DFT results

r2SCAN meta-GGA predicts that the (20-25) surface of lead scandium antimonate [R3, No. 146] (remark: may be polar) has an E_surf of 1.23 J/m².
r2SCAN+U gives Bi3Co2NbO9 [Pc] a formation energy of -1.73 eV atom⁻¹.
r2SCAN+U predicts that LiCu3Hf2O6 [P63/mcm] has a bulk elastic modulus of 99 GPa.
r2SCAN meta-GGA predicts that the (011) surface of RuTcY [Imma, No. 74] has an E_surf of 1.82 J/m².
r2SCAN meta-GGA predicts that Ag2In3AsS4 [Cmc21] has a density ρ of 5.00 g/cc, an energy above the convex hull of competing phases of 21 meV atom⁻¹ and a cohesive energy of 3.29 eV atom⁻¹.
revTPSS gives Mn2NaGe2 [I4/mmm, No. 139] a formation energy of -0.02 eV atom⁻¹.
r2SCAN meta-GGA predicts that La7Y2BiP6S2 [R-3] has a mean atomic volume of 27.1 Å³ per atom.
r2SCAN meta-GGA gives Nb3Ta2Cs5O10F10 [I4/m, No. 87] (remark: without LO-TO splitting) a top zone-centre optical mode of 950 1/cm.
GGA-PBEsol predicts that the (0001) surface of Au3TlS2 [P-3m1, No. 164] (remark: perhaps lowered by a distortion) has an E_surf of 0.21 J/m².
r2SCAN meta-GGA predicts that Zr2YN3 [P4/nmm, No. 129] has a density ρ of 6.76 g/cc, an energy above the convex hull of competing phases of 46 meV atom⁻¹, a cohesive energy of 6.90 eV atom⁻¹ and a N(EF) of 0.28 per eV per atom.
r2SCAN meta-GGA gives 1:2 ordered perovskite barium magnesium niobate a magnetic moment per atom of 0.00 μB/atom.
HSE06, with r2SCAN's spin-orbit correction gives Pb2TeI2 [R-3m, No. 166] (wavelength: 630, thickness: 500, diameter: 5, bias: 0, gap: HSE06, bands: semilocal) a calculated photodiode band gap of 1.09 eV.
Meep, on r2SCAN with the gap of HSE06 gives KAgTa2O6 [R32] a wire grid polarizer contrast ratio at 193 nm of 37.7 dB and a WGP transmission T (λ = 193 nm) of 24 %.
GGA-PBEsol predicts that Pd4La5S [Immm, No. 71] has a bulk elastic modulus of 75 GPa.
r2SCAN meta-GGA predicts that the (111) surface of zinc thioaluminate [Fd-3m, No. 227] has an E_surf of 0.72 J/m².
an optimally tuned hybrid (PBE-based) gives TaBi2YBa4O12 [P2/m, No. 10] a tuned amount of Fock exchange in the short range of 24.5 % and a spread Ω of the Wannier function used in the optimal tuning of 1.41 Å².